First-principles data

Within DFT (PBEsol), LaYO4 (P1) ((010)-plane biaxial strain: +4.5%, cell clamped out of plane) is found to have a lowest optical-branch frequency at the BZ center (negative for an imaginary mode) of 91.14 1/cm, an average high-frequency dielectric constant of 4.240 and a mean long-wavelength refractive index of 2.059.
K2Li2SeTe (P4mm) (under uniaxial strain of +1.2% in the [110] direction) was studied in DFT (r2SCAN), where its lowest optical-branch frequency at the BZ center (negative for an imaginary mode) equals 79.66 1/cm, its average high-frequency dielectric constant equals 3.921 and its mean long-wavelength refractive index equals 1.980.
Within DFT (r2SCAN), AlTaO4 (aluminum tantalate) (F-43m) is found to have a lowest optical-branch frequency at the BZ center (negative for an imaginary mode) of 48.86 1/cm, an average high-frequency dielectric constant of 2.142, a mean long-wavelength refractive index of 1.464 and a double refraction (ne − no) of 0.000.
Within PET-OMat-S (machine-learned potential), Sc3Ni2Zn (P4/mmm) (on the lattice of Sc3Pd2Zn) is found to have a lowest optical-branch frequency at the BZ center (negative for an imaginary mode) of 73.12 1/cm.
TaNb2Sb3 (Imm2) (6 GPa) was studied in MACE-MPA-0 (machine-learned potential), where its lowest optical-branch frequency at the BZ center (negative for an imaginary mode) equals 46.56 1/cm.
BaPt4Ga (F-43m) was studied in DFT (PBEsol), where its lowest optical-branch frequency at the BZ center (negative for an imaginary mode) equals 19.59 1/cm.
Within DFT (r2SCAN), Ga2Al2N3As (P3m1) (10 GPa) is found to have a lowest optical-branch frequency at the BZ center (negative for an imaginary mode) of 41.92 1/cm.
Within PET-OMat-S (machine-learned potential), AgHg2GaTe4 (I-42m) is found to have a lowest optical-branch frequency at the BZ center (negative for an imaginary mode) of 24.55 1/cm, a directionally averaged lattice thermal conductivity κL at room temperature of 0.970 W/(m·K), a κL (⊥ c, 300 K) of 1.036 W/(m·K), a κph ∥ c at room temperature of 0.837 W/(m·K) and an isotopically pure lattice thermal conductivity κ_pure at room temperature, averaged over x, y and z of 0.973 W/(m·K).
Ti4Cu (I4/m) was studied in hybrid DFT (HSE06), where its lowest optical-branch frequency at the BZ center (negative for an imaginary mode) equals -108.2 1/cm.
Within vdW-DF-cx, NOBrF4 (I4cm) (at 3 GPa) is found to have a lowest optical-branch frequency at the BZ center (negative for an imaginary mode) of 66.12 1/cm.
Ti (P6/mmm) (-1.2% uniaxial strain along [1-100]) was studied in GFN1-xTB (tight binding), where its lowest optical-branch frequency at the BZ center (negative for an imaginary mode) equals -51.50 1/cm.
Within SG4, TaNb2Pt3 (P4/mmm) is found to have a lowest optical-branch frequency at the BZ center (negative for an imaginary mode) of 74.94 1/cm.